Computed values

Crystal; Symmetry; Case; Theory; Result
Ga2In2NAs3; Pm; -; MACE-MPA-0+D3(BJ) (machine-learned potential); "G_Hill 26.01 GPa; VRH Young's modulus 68.99 GPa"
Ge9Si; R3m; [11-20] axis strained uniaxially by +2%; GFN1-xTB (tight binding); "energy relative to the unstrained structure 2.677 meV atom⁻¹; uniaxial stress (tension positive) 1.726 GPa"
AlYN2; P4/mmm; -; r2SCAN; "elastic stiffness c33 363.7 GPa; elastic stiffness c44 159.3 GPa; isotropic Poisson ratio (VRH) 0.197; longitudinal wave velocity of the polycrystalline aggregate 8.763 km/s; transverse acoustic velocity vT in polycrystalline form 5.380 km/s; θD from the mean sound velocity 770.4 K"
CaPd2P2; I4/mmm; -; PBE; "density of states within about 0.2 eV of the Fermi energy 0.379 states/eV per atom; intraband plasma frequency ωp (isotropic average) 4.931 eV; in-plane Drude plasma frequency 4.330 eV; intraband plasma frequency ωp (E ∥ c) 5.955 eV; directionally averaged resistivity–mean free path product 13.39 10⁻¹⁶ Ω m²; ρλ perpendicular to the c-axis 16.51 10⁻¹⁶ Ω m²"